compound	space group	case	theory	remark	result
α-Cu3V2O8	P-1	Fe substituting for V, 1 in 4	r²SCAN	-	lattice parameter along the a axis 5.070 Å; unit-cell parameter b 5.373 Å; cell length c 6.457 Å; average distance from the impurity site to the 4 nearest atoms 1.689 Å; relative change in volume per atom -1.537 %
MgCdSe₂	#26	-	vdW-DF2	-	calculated largest energy gap near the Fermi level 1.470 eV; calculated energy gap between occupied and unoccupied states 1.470 eV
TiSiC₂	#160	vanadium replacing Ti (site 2 of 2), 1 in every 8 substituted	optB86b-vdW	doubtful: it includes the strain energy of another functional's geometry	energy of substitution 0.76 eV
W₂C	#60	Si replacing C, 1 in every 8 substituted	r²SCAN	-	lattice parameter along the a axis 4.803 Å; unit-cell parameter b 6.060 Å; cell length c 5.322 Å; average distance from the impurity site to the 6 nearest atoms 2.422 Å; relative change in volume per atom 3.782 %
ScZn3InO6	R3m	-	HSE06	-	calculated largest energy gap near the Fermi level 3.054 eV; calculated energy gap between occupied and unoccupied states 3.054 eV
Y3PtIn3Sn2	P-62m	(10-10) surface, 19.5 Å film	rev-vdW-DF2	-	density of states N(E) averaged over approximately E_F ± 0.2 eV 0.433 states/eV per atom
Sc3InS	Pm-3m	neutral In-on-S antisite, 40-atom cell	r²SCAN	-	mean radial shift ⟨Δr⟩ of the defect's first neighbours (negative if inward) 0.111 Å; maximum change in position of a host atom 0.111 Å
Hf2VS4Se2	C2/m	sheet, 1 layer	rVV10	-	enthalpy of formation -1.18 eV atom⁻¹
cubic BaZrO3	Pm-3m	Lu substituting for Ba, 1 in 8	PBEsol	doubtful	energy of substitution 1.84 eV
Sr₃Cr₂O₈	#166	neutral N at an interstitial site, 26-atom host supercell, chemical potentials taken from the elemental phases	PBEsol	-	defect formation energy 5.92 eV
K5H3F2	C2/m	(010) surface, 7.7 Å film	HSE06	-	calculated direct band gap 3.404 eV
Zn₂SnSe₄	#82	vanadium replacing Sn, 1 in every 5 substituted	PBEsol	-	total spin magnetic moment of the cell 1 μ_B; maximum atom-resolved spin moment 0.952 μ_B
AgIn3P2Te2	P-4m2	Sb substituting for In (next to 2 P and 2 Te), 1 in 12	r2SCAN+rVV10	-	energy of substitution 2.08 eV
LaNi₄Si₂	#140	(1 0 1)-oriented surface, 5.1 Å slab	HSE06	-	density of states N(E) averaged over approximately E_F ± 0.2 eV 0.470 states/eV per atom
Y₅SiSe₄	#87	(1 0 0)-oriented surface, 18.1 Å slab	r²SCAN	-	average distance from each atom to its closest neighbor 2.802 Å; geometric slab thickness excluding atomic radii 17.67 Å; separation of the closest pair of atoms 2.716 Å
WMo10	C2/m	(100) surface, 9.5 Å film	PBEsol	-	vacuum work function 4.39 eV